{"formula": "Cu2Ga2S3Se", "sg": "Pc", "xc": "PBE", "remark": "doubtful: it includes the strain energy of another functional's geometry", "energy of formation [eV per atom]": -0.54}
{"formula": "Ce2Ru3Pt3B4", "sg": "P6/mmm", "case": "+0.75% uniaxial strain along [0001]", "xc": "PBEsol", "energy relative to the unstrained cell [meV/atom]": 0.519, "uniaxial stress, positive in tension [GPa]": 1.098}
{"formula": "ordered Hf0.75Ti0.25N", "sg": "Pm-3m", "case": "+1% biaxial strain in the (111) plane", "xc": "PBEsol", "volume [Å³ per atom]": 11.0}
{"formula": "Ir2Au2Ga3Sn3", "sg": "Pm", "xc": "PET-MAD-S 1.6 (machine-learned potential)", "energy of formation [eV per atom]": -0.18}
{"formula": "FeHf2NbO8", "sg": "Cmm2", "xc": "PBEsol", "remark": "doubtful", "hole mass (harmonic mean over directions) [m_e]": 1.862}
{"formula": "Ga3Te2S", "sg": "P-3m1", "case": "P-3m1 order with 17% unlike pairs", "xc": "r2SCAN", "volume [Å³ per atom]": 22.8}
{"formula": "TiSnS3Se", "sg": "P3m1", "xc": "r²SCAN0", "remark": "doubtful: the step to a band edge, which was taken from another method's bands, may not hold here", "calculated smallest direct gap [eV]": 1.746}
{"formula": "InScO3", "sg": "P3m1", "case": "+2.4% biaxial strain in the (11-20) plane", "xc": "r2SCAN", "remark": "doubtful", "hole mass (harmonic mean over directions) [m_e]": 1.279}
{"formula": "WMoCo2Al4", "sg": "Pmm2", "case": "+1% biaxial strain in the (001) plane", "xc": "PBE", "remark": "not the ground state", "lattice constant a [Å]": 3.544, "lattice constant b [Å]": 3.897, "lattice constant c [Å]": 8.152, "density [g/cm³]": 7.457, "mean distance to the nearest neighbour [Å]": 2.596, "shortest distance from Co to its first shell of neighbours [Å]": 2.555}
{"formula": "wurtzite AlN", "case": "-1.5% uniaxial strain along [11-20]", "xc": "PBEsol", "static permittivity": 8.5, "experiment": "unstrained AlN (wurtzite, P63mc): static permittivity 8.5 (300 K)"}
{"formula": "Ag4InBi", "sg": "P-6m2", "xc": "r2SCAN", "energy of formation [eV per atom]": 0.12}
{"formula": "ordered Na2S0.5Se0.5", "sg": "P4/mmm", "case": "+2% biaxial strain in the (001) plane, other dimensions held", "xc": "LDA", "remark": "doubtful", "hole mass (harmonic mean over directions) [m_e]": 0.742}